{"compound": "a-InZnO (In:Zn = 1:1)", "system": "O atom (bonded to 4 In; 3.08 Å from the defect) at an O vacancy (charge +2; the missing O was bonded to 4 In; nearest metals In at 2.3 Å, In at 2.5 Å, In at 2.7 Å, In at 2.8 Å and Zn at 3.1 Å)", "method": "r2SCAN meta-GGA", "remark": "such values missed their lab check; a learned potential made the glass; includes a lasting rearrangement of the glass", "nuclear quadrupole coupling constant C_Q of ¹⁷O [MHz]": 2.19, "quadrupole asymmetry parameter η": 0.67}